Calculated properties

Task: estimate the ωB97M-V/C-PCM//B3LYP-D4 result for the cleavage of the Hf-O bond in HfF₃-OSi(OH)₃ (a model cluster for Hf silicate) by aqueous HF (1 M etchant, 3 more waters treated explicitly, bond from the metal to the incoming group forms first) (remark: this method missed its lab check; includes the metal's uptake of water; the metal may hold too few waters; forms with a further bridge, which can be much lower, were left out).
Answer: Gibbs energy of the product complex relative to the separated reactants (25 °C) -131.3 kJ/mol

Q: What does ωB97M-V/C-PCM//B3LYP-D4 give for the aqueous cleavage of the Si-O bond of Si(CH2Cl)(OH)2-OSiH3 (a cluster model of a low-k film or a silane's monolayer) by HF with H3O⁺ (3 extra explicit H2O, [preassociated etchant] = 1 M, associative mechanism) (remark: this method missed its lab check)?
A: The Gibbs energy of the product complex relative to the separated reactants (25 °C) is 7.7 kJ/mol.

Task: estimate the LC-ωPBE-D3(BJ)/SMD//B3LYP-D4 result for the aqueous cleavage of the Ge-Ge bond of Ge(GeH3)(OH)2-GeH3 (a cluster model of germanium) by HF with acetic acid (3 extra explicit H2O, [preassociated etchant] = 1 M, associative mechanism) (remark: this method missed its lab check).
Answer: Gibbs energy of the product complex relative to the separated reactants (25 °C) -10.1 kJ/mol

Task: estimate the ωB97M-V/SMD//B3LYP-D4 result for the Si–O bond-breaking step in the wet etching of SiO₂ (modeled by the Si(OH)₃-OSi(OH)₃ cluster) by CH3COOH(aq) (1 M etchant, 3 more waters treated explicitly, associative channel) (remark: this method missed its lab check).
Answer: Gibbs energy of the product complex relative to the separated reactants (25 °C) 41.3 kJ/mol

Task: estimate the ωB97M-V/SMD//B3LYP-D4 result for the reaction SiH(SiH₃)(OH)-SiH₃ + HF₂⁻ (Si-Si cleavage, aqueous, Si cluster model) (1 M etchant, 3 more waters treated explicitly, associative channel) (remark: this method missed its lab check).
Answer: Gibbs energy of the product complex relative to the separated reactants (25 °C) -108.6 kJ/mol

Task: estimate the ωB97M-V/SMD//B3LYP-D4 result for the aqueous cleavage of the Si-O bond of SiF3-OSi(CH3)3 (a cluster model of a silylated oxide or low-k film) by OH⁻ (3 further explicit waters, etchant at 1 mol/L, associative path) (remark: this method missed its lab check).
Answer: Gibbs energy of the product complex relative to the separated reactants (25 °C) -55.6 kJ/mol

Q: What does r2SCAN-D4/SMD//B3LYP-D4 give for the Si-N cleavage reaction in silicon nitride wet etching by aqueous NH₂O⁻ (model cluster Si(NH₂)₃-NH₂) (1 M etchant, 3 more waters treated explicitly, associative channel) (remark: this method missed its lab check)?
A: The Gibbs energy of the product complex relative to the separated reactants (25 °C) is -20.7 kJ/mol.

Q: What does ωB97M-V/SMD//B3LYP-D4 give for the aqueous cleavage of the B-O bond of B(OH)2-OB(OH)2 (a cluster model of B2O3) by water (3 further explicit waters, in pure water, associative path) (remark: this method missed its lab check)?
A: The Gibbs energy of the product complex relative to the separated reactants (25 °C) is 2.5 kJ/mol.